DFT results

HSE06 on r2SCAN+rVV10 geometries run on wurtzite GaN with Mg on 12.5% of the cation sites and Si on 12.5% of the cation sites, stress-free, one quasi-random Ga36Mg6Si6N48 cell, lowest unconstrained path found for polarization reversal in 48 formula units (remark: not checked against measurements) finished: activation barrier for ferroelectric switching = 89.0 meV per formula unit
ωB97X-D3(BJ) run on gaseous SiMe(OH)2⁺, singlet, cation of: dihydroxo(methyl)silicon finished: charge on the Si atom from Hirshfeld population analysis (HPA) = 0.82 e, methyl ligand charge (Hirshfeld) = 0.16 e, net charge of each hydroxo group from Hirshfeld population analysis = 0.01 e
harmonic transition-state theory on optB88-vdW//rev-vdW-DF2 run on reaction Rh(MeCp)(chd)* → Rh(MeCp)* + chd* on Rh(211), chd: 1,3-cyclohexadiene (remark: the same calculation in rev-vdW-DF2 missed its lab check on barriers; DFT didn't follow the whole path) finished: decadic logarithm of the forward rate coefficient in s⁻¹ at 200 °C = 12.3, decadic logarithm of the forward rate coefficient in s⁻¹ at 300 °C = 12.4, decadic logarithm of the forward rate coefficient in s⁻¹ at 400 °C = 12.5, log10 of the reverse rate constant in s⁻¹ at 300 °C, per site at unit coverages = -6.8, reactive sticking coefficient at 300 °C (log10) = 0.0
HISS run on a Si dangling bond (backed by three C) near the interface of SiO2 on the polar faces of 4H-SiC, 0.8 Å into the 4H-SiC from interface 1, the Si face, (0001), of 4H-SiC against SiO2, total charge 0, reaction: Si-H + NH3 → Si-NH2 + H2 (remark: one path at one site in one model; the bonds that change differ from those named; not checked against measurements) finished: energy of the initial state with respect to a lone neutral passivated site and a free NH3 molecule = 0.44 eV, E_FS relative to isolated neutral passivated site + NH3(g) = 0.67 eV